Simulation summary

Li$_{2}$KCsCl$_{4}$ in Cmmm
functional: HISS+SOC
volume: 29.6 Å³ per atom

CuC2N3 in Cmcm
functional: HSE06+D3
volume: 14.5 Å³ per atom

Zr$_{2}$B in R$\bar{3}$m
functional: DFT-PBEsol
volume: 16.5 Å³ per atom

MgSc$_{2}$Ba in Fm$\bar{3}$m
functional: rev-vdW-DF2
volume: 29.1 Å³ per atom

Zn2GaPN4 in I-4
functional: DFT-HSE06
volume: 10.6 Å³ per atom

V$_{4}$Zr$_{3}$HfGe$_{4}$ in I4mm
functional: rev-vdW-DF2
volume: 16.9 Å³ per atom

Cs<sub>2</sub>GeTe<sub>4</sub>Zn in I-42m
functional: DFT-PBEsol
volume: 35.5 Å³ per atom

NiSrGeN in P4/nmm
functional: SevenNet-0 (machine-learned potential)
volume: 16.6 Å³ per atom